DFT results

We ran RPBE-D3//r2SCAN+rVV10 on EtCOOH adsorbed on α-cristobalite SiO2(101) with 2.4 OSiMe3 and 2.4 OH per nm² (molecularly adsorbed at 0.61 per nm²) (remark: not checked against measurements; distant slab atoms move, so it may depend on the cell's size; one of several forms of this termination; at best metastable, as a reacted form is lower in r2SCAN+rVV10) and found that its adsorption energy E_ads (negative = exothermic) is -0.69 eV.

When Sn(acac)2 on hydroxyl-terminated α-Al2O3(0001) with 15.3 nm⁻² bridging OH (molecularly adsorbed at 0.73 per nm²) is calculated with ωB97M-V//r2SCAN+rVV10 (remark: not checked against measurements), the adsorption energy E_ads (negative = exothermic) is -1.52 eV.

We ran CCSD(T)-corrected RPA+rSE//r2SCAN+rVV10 on H2S adsorbed on Si(111), with one Cl on each top Si atom (coverage 0.87 per nm², intact) (remark: not checked against measurements) and found that its adsorption energy E_ads (negative = exothermic) is -0.15 eV.

We ran RPA@PBEsol//r2SCAN+rVV10 on NH3 on aminated monoclinic HfO2(001) bearing 3.8 nm⁻² bridging NH2 and 3.8 nm⁻² bridging OH (molecularly adsorbed at 0.95 per nm²) (remark: not checked against measurements; the surface is metastable, as it has a lower form) and found that its adsorption energy E_ads (negative = exothermic) is -0.84 eV.